Simulation summary

Task: estimate the result of a mean-field microkinetic model on r2SCAN+rVV10//rev-vdW-DF2 (worse than guessing on published processes) for thermal ALD of Co on Co(0001) from Co(Me-amd)2, then O2 (doses: 10 Pa for 2 s then 100 Pa for 10 s, with 5 s purges, Me-amd: N,N'-dimethylacetamidinate) (remark: this model missed its lab check; the growth of metal is probably false, as such processes give oxides; the model has no sink for the precursor's carbon, so any that stays limits growth; the precursor may be bound too weakly, as this method favours another spin; saturation is unsure, as dense layers rebuild the surface; self-limited growth).
Answer: net Co growth per cycle (400 °C) 2.9 atoms/nm²

Task: estimate the result of a mean-field microkinetic model on r2SCAN+rVV10//rev-vdW-DF2 (worse than guessing on published processes) for the thermal ALD cycle Co<sub>2</sub>(CO)<sub>8</sub> → purge → SiH<sub>2</sub>I<sub>2</sub> → purge for CoSi<sub>2</sub> on the Co/Si-terminated (110) surface of CoSi<sub>2</sub> (doses: 10 Pa for 2 s then 100 Pa for 10 s, with 5 s purges) (remark: this model missed its lab check; growth from the precursor alone may be false; the model has no sink for the precursor's carbon, so any that stays limits growth; self-limited growth; the amount may depend on the film's assumed reach).
Answer: net Co growth per cycle (100 °C) 12 atoms/nm² and net Si growth per cycle (100 °C) 22 atoms/nm²

Q: What does a mean-field microkinetic model on rev-vdW-DF2 (worse than guessing on published processes) give for Co(iPr-amd)2/SiH<sub>2</sub>Cl<sub>2</sub> thermal ALD of CoSi on Co/Si-terminated CoSi(100) (doses: 10 Pa for 2 s then 100 Pa for 10 s, with 5 s purges, iPr-amd: N,N'-diisopropylacetamidinate) (remark: this model missed its lab check; growth from the precursor alone may be false; the precursor already loosens a ligand as it lands; the model has no sink for the precursor's carbon, so any that stays limits growth; some by-products' volatility is assumed; no growth of CoSi, with solid Si3N4 favoured; that may be false, as this functional puts deposition too far uphill)?
A: The net Co growth per cycle (100 °C) is 0.00 atoms/nm², the net Si growth per cycle (100 °C) is 0.00 atoms/nm², the net Co growth per cycle (200 °C) is 0.0070 atoms/nm² and the net Si growth per cycle (200 °C) is 0.014 atoms/nm².